Calculated properties

When TiO2 (anatase, I41/amd) is measured, the electron mass is 1 m_e (approximate). With GFN1-xTB (tight binding), we obtain for titania (Fd-3m, No. 227) an electron band mass of 1.75 m0.
With PBE, we obtain for cubic calcium zirconium oxide (Pm-3m, No. 221) (at p = 4.5 GPa) an electron band mass of 0.50 m0.
With r2SCAN, we obtain for Cs2Sn2Cl3Br3 (Pmm2, No. 25) an electron band mass of 0.25 m0.
Calculations on SrCaHf2O6 (P4/mmm) with PW91 yield an electron band mass of 0.49 m0.